compound & space group & system & theory & remark & γ_surf [J m⁻²] \\
\hline
MgCd2S3(100) surface & No. 31 & 4.1 Å thick film & r2SCAN & - & 0.45 \\
MnP-type PdSi(010) surface & - & 5.2 Å thick film & PBEsol & - & 1.55 \\
FePdSi2 & P21 & (001) surface, 4.7 Å film & MACE-MPA-0 (machine-learned potential) & - & 1.24 \\
PtZnSn2(10-10) surface & No. 164 & 3.8 Å thick film & PBE & - & 0.60 \\
rutile NiF2 & P42/mnm & (001) surface, 4.6 Å film & PBEsol & doubtful & 0.82 \\
Ti3CN2 & Immm & (001) surface, 9.1 Å film & PBE & - & 2.62 \\
Na2BrF(110) surface & No. 123 & 11.2 Å thick film & rSCAN & doubtful: it includes the strain energy of another functional's geometry & -0.05 \\
KNi2Se2(100) surface & No. 139 & 5.8 Å thick film & SevenNet-l3i5 (machine-learned potential) & - & 0.35 \\
PdNiGe2(110) surface & No. 25 & 9.7 Å thick film & LDA & doubtful: it includes the strain energy of another functional's geometry & 1.00 \\
LiGaO2 & P4/mmm & (110) surface, 8.5 Å film & MACE-MPA-0 (machine-learned potential) & - & 0.21 \\
zincospiroffite (Zn2Te3O8) & - & (001) surface plane, 11.5 Å thick film & PBE & doubtful: it includes the strain energy of another functional's geometry & 0.32 \\
AgInTe2 & I-42d & (110) surface, 9.3 Å film & r2SCAN & doubtful: it includes the strain energy of another functional's geometry & 0.29 \\
Au3CuSn4 & C2/m & (100) surface, 16.1 Å film & LDA & doubtful: it includes the strain energy of another functional's geometry & 1.33 \\
ordered Mg0.5Cd0.25Zn0.25S(11-20) surface & No. 156 & 8.1 Å thick film & PBE & - & 0.42 \\
YCrO3(100) surface & No. 62 & 5.6 Å thick film & MACE-MPA-0 (machine-learned potential) & not the ground state & 1.39 \\
KMgBi(100) surface & No. 129 & 7.3 Å thick film & r2SCAN & - & 0.45 \\
anti-CdI2-type Ti2O & P-3m1 & (10-10) surface, 5.2 Å film & LDA & - & 2.99 \\
Ba2LaNbO6(010) surface & No. 12 & 9.2 Å thick film & PBE & - & 1.03 \\
AuCoAs2 & P-3m1 & (11-20) surface, 5.8 Å film & PBE & - & 0.77 \\
FeSi-type RhGe(001) surface & - & 9.7 Å thick film & PET-OMAD-S (machine-learned potential) & - & 1.26 \\
orthorhombic TiNiSi & Pnma & (100) surface, 9.1 Å film & PBEsol & - & 2.95 \\
Th2Al(101) surface & No. 140 & 11.2 Å thick film & r2SCAN+SOC & doubtful: it includes the strain energy of another functional's geometry & 1.34 \\
VNbO4(110) surface & No. 109 & 9.4 Å thick film & SevenNet-0 (machine-learned potential) & - & 0.81 \\
RhPb2 & I4/mcm & (101) surface, 6.7 Å film & r2SCAN & doubtful: it includes the strain energy of another functional's geometry & 0.61 \\
EuZn3(110) surface & No. 225 & 7.0 Å thick film & MACE-MPA-0 (machine-learned potential) & - & 0.60 \\
ZrCuSiAs & P4/nmm & (100) surface, 7.3 Å film & PET-OMat-S (machine-learned potential) & - & 1.54 \\
InGa2P3(10-10) surface & No. 186 & 6.8 Å thick film & PBEsol & - & 0.64 \\
matlockite-type SrFBr & P4/nmm & (100) surface, 6.3 Å film & PBE & - & 0.50 \\
CoCu(11-20) surface & No. 187 & 7.4 Å thick film & PBEsol & - & 2.31 \\
B1 ScS(001) surface & - & 7.7 Å thick film & PBE & doubtful: it includes the strain energy of another functional's geometry & 0.40 \\
reidite (ZrSiO4) & - & (001) surface plane, 10.6 Å thick film & rigid-ion Morse (force field) & - & 1.73 \\
B35 FeGe(10-10) surface & - & 15.6 Å thick film & LDA & doubtful: it includes the strain energy of another functional's geometry & 1.76 \\